Eu2V2O7 (space group C2/m)
functional: HSE06
computed band gap: 0.7 eV